C₁₂H₁₈N₂O₂ in P2₁/c
functional: r²SCAN+rVV10
conduction-band density-of-states effective mass: 11 m₀
electron effective density of states (Nc) at 300 K: 9e+20 per cm³
energy separation between the two lowest conduction bands: 0.00 eV
m_h: 7.5 m₀
valence-band density-of-states effective mass: 7.8 m₀
effective DOS N_v (T = 300 K): 5.4e+20 per cm³